According to r2SCAN, orthorhombic Co2GeNb2Si (Pmc21) ((4,4) superlattice) has an atomic volume of 13.5 Å^3/atom.
At the optPBE-vdW level, orthorhombic MnNiSSe (Pmm2) ((1,1) superlattice) shows an atomic volume of 18.2 Å^3/atom.